Computed values

Cs4HF3 in Pm-3m, Cl substituting for F, 1 in 12
functional: HSE06 hybrid DFT
remark: doubtful: it includes the strain energy of another functional's geometry
energy of substitution: 1.5 eV